According to ωB97M(2)//PBE0-D3(BJ), the gas-phase reaction Zr(NHtBu)(NMe2)3 → Zr(NMe2)3 + NHtBu (remark: not checked against measurements) has a bond dissociation energy at 298 K (as an enthalpy) of 402.9 kJ/mol.